{"compound": "C7H20ClO2PSi2", "space_group": "P-1", "method": "r²SCAN+rVV10", "elastic constant (C44) [GPa]": 3.3, "elastic constant (C55) [GPa]": 3.8, "elastic constant (C66) [GPa]": 3.9, "elastic constant (C14) [GPa]": -0.7, "elastic constant (C15) [GPa]": 0.6, "elastic constant (C16) [GPa]": 0.7}
{"compound": "Sr2Al2Ge3", "space_group": "C2/m", "method": "r²SCAN", "elastic constant (C44) [GPa]": 37.7, "elastic constant (C55) [GPa]": 37.4, "elastic constant (C66) [GPa]": 25.7, "elastic constant (C15) [GPa]": -9.3, "elastic constant (C25) [GPa]": 6.9, "elastic constant (C35) [GPa]": -6.5}
{"compound": "orthorhombic Mg2Co2In", "space_group": "Immm, No. 71", "method": "r²SCAN", "elastic constant (C44) [GPa]": 1.9, "elastic constant (C55) [GPa]": 24.0, "elastic constant (C66) [GPa]": 40.9}
{"compound": "monoclinic KCu3P3O8F6", "space_group": "C2/c, No. 15", "method": "r²SCAN", "elastic constant (C46) [GPa]": -1.8}